DFT results

Compound  Symmetry  System  Method  Remark  Result
Al at the (10-13)[1-210] symmetric tilt grain boundary in hcp Ru  -  substituting for Ru, 4.5 solute atoms per nm²  r²SCAN  -  smallest distance between an aluminum atom and any ruthenium atom 2.50 angstrom; closest Al-Al approach 2.70 angstrom; Bader charge of the Al solute 1.95 e; GB expansion along the plane normal, referenced to the clean GB -0.02 angstrom
4H-CSi  P6_3mc  Ni incorporated on the Si sublattice, 4H polytype, charge -2, spin 1, on the hexagonal site of Si, about C3v symmetry, nucleus: Ni with 4 C at 2.01 to 2.03 Å, part of the defect and with the most spin  PBEsol on HSE06 geometries  transition-metal guests' couplings missed their lab check; the orbital term is left out, and may be large  axial nickel-61 hyperfine coupling constant b (convention A∥ = a + 2b) 18.9 MHz
bare Cu(100) surface  -  ordered monolayer of the thiol C6H6S (R-SH → RS* + ½ H2, R = phenyl), 5.26 molecules per nm², 2 per cell  optB88-vdW on rev-vdW-DF2 geometries  not checked against measurements; without the metal adatoms that real thiolates bind  energy of reaction per attached molecule starting from the unfunctionalised substrate and the gas (negative if downhill) -1.77 eV
pair of neutral Ne and Na atoms in vacuum  -  lowest electronic state found, relative to the separate atoms  scalar-relativistic CCSD(T)  not checked against measurements  potential energy of interaction with the atoms 2.4 Å apart 0.164 eV; potential energy of interaction with the atoms 2.6 Å apart 0.117 eV; potential energy of interaction with the atoms 2.8 Å apart 0.085 eV